We ran r²SCAN+rVV10 on the reaction [C2H5S]* + Mo(CO)6 → [C2H5S]Mo(CO)5* + CO at a full inhibitor layer of ethanethiol (bound by EtSH + OH* → C2H5S* + H2O; 4.5 per nm²) on amorphous Al2O3 with 7.2 OH/nm² (1.11 nm² surface unit cell) (remark: one patch of a glass that a learned potential made; the slab has a lower form) and found that its TS bond length of the reacting Mo–S pair is 3.15 Å and its TS bond length of the reacting Mo–C pair is 2.84 Å.